Simulation summary

| compound | symmetry | system | method | remark | result |
|---|---|---|---|---|---|
| AlN(10-10) with 1 ML OH atop surface Al and 1 ML H atop surface N (one per site) | - | band of the O-H stretch of weakly hydrogen-bonded OH bonded to Al (one mode per cell) at the reacting site after the step O-H* + HfCl4 → O-HfCl3* + HCl, simulation cell of 0.9 nm² | DFT-PBEsol | the product may have lower forms | d<sub>avg</sub> of the bonds involved in the stretching mode 0.973 Å |
| diamond cubic Si | Fd-3m | interstitial F next to interstitial O, net spin 1 μB at charge 0 and 0 μB at charge -1, in a metastable form at charge -1 | HISS | one charge is never the lowest (negative U); one charge would lose its carrier to a band; such values missed their lab check | vertical defect-to-conduction-band transition energy, initial charge -1 0.08 eV; vertical photoluminescence energy for hole capture at charge -1 1.34 eV |
| SiO<sub>2</sub> on (001)-oriented Si with 1.5% compressive biaxial strain applied | - | Si atom (bonded to 4 Si at 2.34 to 2.56 Å; 2.1 Å from the defect's centre; 6.3 Å into the Si from the interface) at a Si vacancy (charge -2; 7.7 Å into the Si from the interface) in a stack | r²SCAN ΔSCF on HSE06 geometries | atoms' shifts narrowly missed their lab check; one small model of the interface; the frozen core made Si's shifts 12% too large in test molecules | Si 2p XPS chemical shift from the mean binding energy inside the defect-free silicon -0.95 eV |
| Cu | No. 225 | free-standing (100) nanofilm (thickness 1.07 nm), slab of 6 atomic layers, ordered N adlayer (7.8 atoms/nm²) on the top surface, 300 K, transport along [001] | PBEsol on rescaled r²SCAN geometries | not checked against measurements | width-normalized ballistic conductance at ΔE<sub>F</sub> = -0.2 eV 9.10 G₀/nm; width-normalized ballistic conductance at ΔE<sub>F</sub> = -0.1 eV 8.42 G₀/nm; width-normalized ballistic conductance at ΔE<sub>F</sub> = +0.1 eV 9.52 G₀/nm; width-normalized ballistic conductance at ΔE<sub>F</sub> = +0.2 eV 10.2 G₀/nm |
| amorphous In-Ga-Zn-O (In:Ga:Zn = 1:4:1) | - | In atom (bonded to 6 O; 3.67 Å from the defect) at interstitial H (charge -1; as a hydroxyl; nearest metals Ga at 2.5 Å, Ga at 2.6 Å, In at 2.8 Å, Ga at 2.8 Å and Ga at 3.6 Å) | HSE06 on r²SCAN geometries | such values missed their lab check, which had only other elements; a learned potential made the glass; metals trap two of the electrons, and in HSE06 such forms are almost never as stable as charge +1 | QCC C_Q for In-115 -154 MHz |
| the reaction O3* → O2* + O* on Ir(111) precovered with 2.9 PF3 per nm² | - | 1.03 nm² cell | optB88-vdW//rev-vdW-DF2 | the same calculation in rev-vdW-DF2 missed its lab check on clean surfaces' barriers; no saddle, as the path falls straight to the products; the top lies below the separated reactants or products | maximum energy along the proposed path relative to the separately adsorbed products 2.07 eV; energy of the highest point on the proposed path relative to the gas-phase reactant -2.80 eV |
| zinc-blende AlP | F-43m | interstitial Au | DD-RSH-CAM | a lower state may be missing; spin-orbit coupling matters here, and is left out; less sure for a partly filled d or f shell; a charge may not be stable; this method missed its lab check | (0/+1) donor level above the valence band 2.19 eV; (0/+1) donor level below the conduction band 0.29 eV; (−1/0) acceptor level above the valence band 2.31 eV; (−1/0) acceptor level below the conduction band 0.18 eV |
| Pb-doped SnO<sub>2</sub> (P42/mnm, 2.08% of Sn sites substituted, 5.7×10²⁰ cm⁻³) | - | periodically repeated neutral dopants, lattice constants fixed at the undoped r2SCAN values | DFT-r2SCAN | not checked against measurements | average relative lattice constant change expected on relaxing the supercell 0.102 %; lattice strain parallel to c on releasing the cell constraint 0.123 %; fractional change in lattice spacing normal to c if the supercell were relaxed 0.092 %; linear lattice strain per unit dopant concentration 1.77 Å3; theoretical energy gap change attributable purely to doping-induced lattice strain -0.036 eV |